DFT results

Compound	Space group	Case	Theory	Remark	E_form [eV/atom]	experiment
MgLa2Co2	#65	-	r2SCAN meta-GGA	doubtful: it includes the strain energy of another functional's geometry	-0.03	-
TaW5Ti	#42	-	DFT (PBEsol)	-	-0.05	-
YSc4N5	#87	-	DFT (PBEsol)	-	-2.01	-
AgH2OCl	#51	-	DFT (PBEsol)	-	-0.77	-
Mg6ZnGa2	P-62m	-	HSE06 hybrid DFT	-	-0.11	-
Ti2PtPdGa2	P-6m2	-	HSE06 hybrid DFT	doubtful: it includes the strain energy of another functional's geometry	-0.84	-
CsMnBr3	#221	-	DFT (PBEsol)	-	-1.31	-
Mo4Te5S3	Cm	-	r2SCAN meta-GGA	doubtful: it includes the strain energy of another functional's geometry	-0.53	-
HgRhF6	R-3	-	DFT-LDA	doubtful: it includes the strain energy of another functional's geometry	-1.78	-
CaSr3Pd	#107	-	r2SCAN meta-GGA	-	-0.29	-
U3O8	#65	relaxed from C222	BEEF-vdW	doubtful: it includes the strain energy of another functional's geometry	-3.26	U3O8 (Amm2): formation enthalpy = -3536 kJ/mol (298 K, combustion calorimetry)
K2SnBr6	I4/m	-	r2SCAN meta-GGA	-	-1.48	K2SnBr6 (phase not stated): formation enthalpy = -1.4026 eV/atom (298 K)
CsMnVF6	#163	-	DFT (PBEsol)	-	-2.68	-
Fe4Co2PdNi	#38	-	PET-OMat-S (machine-learned potential)	-	0.04	-
VRe	#11	-	r2SCAN meta-GGA	-	-0.34	-
HgInTeI	#156	-	DFT-LDA	-	-0.40	-
Zr4GaSiC2	P-6m2	-	WC	-	-0.84	-
Re6CoNi	#187	-	r2SCAN meta-GGA	-	0.10	-
Sn4SO7	#146	-	vdW-DF2	-	-1.22	-
PbZrSe3	#62	-	DFT-LDA	doubtful: it includes the strain energy of another functional's geometry	-0.97	-
MnCo2B4	#71	-	r2SCAN+rVV10	-	-0.30	-
MgCrIn4Se8	#160	-	DFT (PBEsol)	-	-0.57	-
chalcopyrite MgSnSb2	-	-	BEEF-vdW	-	-0.14	-
SrVSbO6	#2	P-1 site ordering, fraction of unlike pairs = 67%	revTPSS	doubtful: it includes the strain energy of another functional's geometry	-2.14	-